DFT results

## CuPt-ordered GaInAs2
GGA-PBE results
volume: 27 Å³/atom